DFT results

According to PET-OMat-S (machine-learned potential), Mg substituting for Ti (next to 1 Ti, 12 V and 3 Zr) in ZrTi3V8 (space group P3m1) (1 in 9) has a substitutional energy of 0.8 eV.